First-principles data

[transition-state theory on rev-vdW-DF2//r2SCAN+rVV10 (no better than guessing on published processes)] bare platinum(111) versus amorphous SiO2, OH coverage 4.1 nm⁻², initial uptake of bis(acetylacetonato)dicarbonylruthenium with no inhibitor, gas-phase precursor at a pressure of 10 Pa (remark: this method missed its lab check on sticking probabilities; first steps on ideal surfaces, not a film's selectivity; one patch of a glass that a learned potential made; the limits are for a further step that takes 1 s or no time; the slab has a lower form; this approach missed its lab check on selectivity; uptake on Pt(111) may be too high; uptake on SiO2 is rough): lower limit of log10 r_uptake(Pt(111)) − log10 r_uptake(SiO2) at 150 °C = 6.8, upper limit of the common logarithm of the uptake rate on Pt(111) divided by that on SiO2, 150 °C = 12.8